Task: estimate the HSE result for CsFeO$_2$ (cesium iron oxide) (space group Cmce).
Answer: E$_{form}$ -1.73 eV/atom